* La4Ru2Ag5 (space group No. 10): r2SCAN meta-GGA ωp 2.68 eV, root mean square (RMS) electron velocity on the Fermi surface 3.64 ×10⁵ m/s, product of resistivity and mean free path 26.6 ×10⁻¹⁶ Ω m², plasma frequency along the direction where it is lowest 2.36 eV, maximum plasma frequency 2.97 eV, ρ × λ (best axis) 23.2 ×10⁻¹⁶ Ω m²
* LuNi5 (space group No. 191): r2SCAN meta-GGA volume-normalized absorption cross section of a small nanosphere in water (400–700 nm) 16 μm²/μm³, volume-normalized absorption cross section of a small nanosphere in water (700–1350 nm) 4.4 μm²/μm³